t-Hf0.5Zr0.5O2 (101) slab in vacuum (P42/nmc, 5 cation layers), indexed on a 3.6 × 3.6 × 5.2 Å cell, Hf and Zr in alternate planes, with 1 × (3 O replaced by 2 N) on each face per 45 Å² cell | one-shot HSE06 on r²SCAN+rVV10 orbitals and geometries (remark: not checked against measurements; it may have no barrier to the lower form; only metastable; the k-mesh can miss a band edge) | ionization potential (IP) at the face with the higher vacuum level 6.85 eV | ionisation energy on the lower-vacuum-level side 6.50 eV | EA (higher-vacuum-level surface) 2.45 eV | electron affinity of the surface with the lower vacuum level 2.10 eV | calculated electronic band gap (counting any surface states) 4.40 eV
slab model of the orthorhombic Pca21 ZrO2 (010) surface (free-standing, 6 cation layers), polarization axis c, -1.5% applied biaxial strain, adsorbate-free | HSE06 on r²SCAN+rVV10 geometries (remark: not checked against measurements; the k-mesh can miss a band edge) | mean IE of the two faces 8.08 eV | EA (average of both surfaces) 2.78 eV | calculated electronic band gap (counting any surface states) 5.30 eV
t-HfO2 (001) slab in vacuum (P42/nmc, 8 cation layers), indexing cell: 3.6 × 3.6 × 5.2 Å, in-plane lattice: relaxed, reference area: as cut, surfaces: bare | HSE06 on r²SCAN+rVV10 geometries (remark: not checked against measurements; the film left that phase as it relaxed, and what it became depends on the search; the k-mesh can miss a band edge) | mean IE of the two faces 9.21 eV | EA (average of both surfaces) 3.40 eV | calculated electronic band gap (counting any surface states) 5.81 eV